According to HLE16, arsenic replacing tellurium (site 1 of 4) in a sheet of Sb<sub>2</sub>STe<sub>2</sub> (1 of 8 replaced) (remark: doubtful) has a workfunction of 6.91 eV. At the HSE level, the (110) surface of Y<sub>4</sub>HfRh<sub>5</sub> (P4/mmm) (9.4 Å thick) shows a workfunction of 3.60 eV. According to GGA-PBEsol, the (100) surface of LaNb2Al4 (I4/mmm) (3.5 Å film) has a workfunction of 4.36 eV. At the r²SCAN level, the (100) surface of ZrTiSi (P4/nmm) (9.4 Å thick) shows a workfunction of 3.79 eV. According to TASK, the (11-20) surface of KRhF<sub>6</sub> (R-3m) (3.8 Å thick) has a workfunction of 7.68 eV. At the r²SCAN level, the (110) surface of ZrRhZnIn (F-43m) (9.1 Å thick) shows a workfunction of 4.17 eV. According to r2SCAN+SOC, the (100) surface of MoRu<sub>4</sub>Al<sub>3</sub> (I4/mmm) (10.6 Å thick) has a workfunction of 4.88 eV. At the HSE level, the (10-10) surface of TaIrCo (P6<sub>3</sub>/mmc) (11.0 Å thick) shows a workfunction of 3.75 eV. According to HSE, a film, in (110) orientation, of CaScZnGa (approximately 7 Å thick, with Mg on the outermost Ca sites) has a workfunction of 4.04 eV. At the GGA-PBEsol level, the (100) surface of VIr<sub>5</sub> (Cmmm) (3.8 Å thick) shows a workfunction of 5.35 eV. According to r²SCAN, the (11-20) surface of MgYNi2Ga2 (P-3m1) (4.2 Å film) has a workfunction of 3.83 eV. At the HSE level, a film, in (001) orientation, of MoPt<sub>6</sub>Ni<sub>5</sub> (thickness ≈ 11 Å, indexed as {110} in the underlying tetragonal cell, Pd substituted for the outermost Ni) (remark: doubtful) shows a workfunction of 5.00 eV. At the HSE level, the (11-20) surface of LaNiCuGa (R3m) (10.5 Å thick) shows a workfunction of 3.47 eV. According to WC, the (110) surface of MgYNiCu (F-43m) (11.4 Å thick) has a workfunction of 3.27 eV. At the r2SCAN+D3(BJ)-ATM+SOC level, a two-dimensional crystal of Mo2ReS5Te (Cm) (number of layers: 1) (remark: doubtful) shows a workfunction of 4.75 eV. According to HSE, the (010) surface of CrIr<sub>5</sub> (Cmmm) (5.7 Å thick) has a workfunction of 5.31 eV.